[PBEsol] Au4TeSe5 (I4/m): DOS within ~0.2 eV of EF = 0.415 states/eV per atom
[LDA+U] barium magnesium mercury oxide (Ba2MgHgO4) (P2/m): calculated band gap = 1.7 eV
[r²SCAN] strontium boride (SrB6) (Pm-3m), -0.75% uniaxial deformation along [110]: mass per unit volume = 3.454 g/cm3, average nearest-neighbor distance = 1.895 Å, minimum first-shell distance around B = 1.699 Å, distance from B to its farthest first-shell neighbor = 1.759 Å, ⟨ε⊥⟩ = 0.179 % [lab value: unstrained SrB6 (Pm-3m): density = 3.3 g/cm³]
[rev-vdW-DF2] AsCl3 (R-3), P = 6 GPa: lowest ω_opt(Γ) (< 0 if imaginary) = 67.94 1/cm
[SG4] chalcopyrite AgGaS2 (I-42d), +1.6% biaxial strain in the (100) plane, other dimensions held: conduction-band effective mass = 0.14 m_e
[PBEsol] Gd2Pd6In intermetallic (P-3m1), +1.5% uniaxial deformation along [0001]: volume per atom = 19 A^3/atom
[MACE-MPA-0 (machine-learned potential)] La6As3PSe2 (C2/m): bulk modulus K = 67 GPa
[r²SCAN] stannite Cu2CdSnSe4 (I-42m), +2.25% shear strain between [100] and [001]: average nearest-neighbor distance = 2.470 Å, minimum first-shell distance around Sn = 2.579 Å, distance from Sn to its farthest first-shell neighbor = 2.588 Å